| formula | case | functional | remark | result |
|---|---|---|---|---|
| α-cristobalite SiO2(101) with 4.9 single silanols per nm² | Cu atom (in CuH3N2; bonded to N, and to O of the surface) of the adsorbed product of the step O-Cu(hfac)* + N2H4 → O-Cu(NHNH2)* + Hhfac (earlier: Cu(hfac)2 binds at O-H and loses hfac as Hhfac), coverage 0.61 per nm² | HSE06 ΔSCF on r2SCAN+rVV10 geometries | not checked against measurements; the product may have lower forms; less sure for a transition metal in a compound | core-level Cu 2p3/2 binding-energy shift (relative to Cu bonded to 2 O and 2 C in gaseous Cu(hfac)(vtms)) -0.45 eV |
| clean (111)-oriented Cu2O surface | surface Cu atom (bonded to 2 O, and to C and Mo of the adsorbate; 0.8 Å below the adsorbate-free surface's top heavy atom) beside intact adsorbed Mo(CO)6, coverage 0.81 per nm² | PBEsol ΔSCF on r2SCAN+rVV10 geometries | its lab check passed, but had no case like this; another termination may be more stable; the surface is metastable, as it has a lower form; partly dissociated, with a bond stretched by over 18%; includes a rearrangement of the slab; a bond of the surface opens; less sure for a transition metal in a compound | ΔBE(Cu 2p3/2) vs. the substrate peak 0.14 eV |